With DFT (PBEsol), we obtain for Ir3Sn4(10-11) surface [R-3m, rhombohedral] (3.6 Å film) a γ_surf of 1.14 J m⁻².
Calculations on SrZnO2(010) surface [Pnma, orthorhombic] (8.3 Å film) with rigid-ion Morse (force field) yield a γ_surf of 1.37 J m⁻².
Calculations on YNbSn(100) surface [P4/nmm, tetragonal] (10.4 Å film) with HISS (remark: doubtful: it includes the strain energy of another functional's geometry) yield a γ_surf of 1.60 J m⁻².
With WC, we obtain for Ni8P(101) surface [I4/mmm, tetragonal] (9.4 Å film) (remark: doubtful: it includes the strain energy of another functional's geometry) a γ_surf of 2.71 J m⁻².
With PET-OMat-S (machine-learned potential), we obtain for MgPbSnS3(11-20) surface [P3m1, trigonal] (5.9 Å film) a γ_surf of 0.46 J m⁻².
With r2SCAN+rVV10, we obtain for SrGaSi(11-20) surface [P-6m2, hexagonal] (4.2 Å film) a γ_surf of 1.05 J m⁻².
Calculations on Ta3Al2(100) surface [P4/mbm, tetragonal] (13.8 Å film) with MACE-MPA-0 (machine-learned potential) yield a γ_surf of 2.33 J m⁻².
Calculations on Be2Zn3SSe4(010) surface [Cm, monoclinic] (7.6 Å film) with DFT (PBEsol) yield a γ_surf of 0.43 J m⁻².
Calculations on the (001) surface of Ti2GeO6 [P42/mnm] (13.2 Å film) with r2SCAN+D3(BJ)-ATM yield a γ_surf of 2.25 J m⁻².
With PET-OMat-S (machine-learned potential), we obtain for the (001) surface of Pt2Cu [I4/mmm] (22.3 Å film) a γ_surf of 1.82 J m⁻².
With DFT (r2SCAN), we obtain for Mg4GaSn(101) surface [P4/mmm, tetragonal] (11.4 Å film) a γ_surf of 0.63 J m⁻².
With rev-vdW-DF2, we obtain for the (11-20) surface of TiZnGa [P-6m2] (4.2 Å film) (remark: doubtful: it includes the strain energy of another functional's geometry) a γ_surf of 1.44 J m⁻².